First-principles data

With DFT (r2SCAN), we obtain for Mo2Cr (P-3m1, trigonal) a mean atomic volume of 15 Å³/atom.
With DFT (r2SCAN), we obtain for Hf3FeCo8 (R3m) a mean atomic volume of 13 Å³/atom.
With r2SCAN+rVV10, we obtain for NbOIBr (C2, monoclinic) a mean atomic volume of 25 Å³/atom.
Calculations on Pt5InGe (P4/mmm, tetragonal) with DFT (r2SCAN) yield a mean atomic volume of 16 Å³/atom.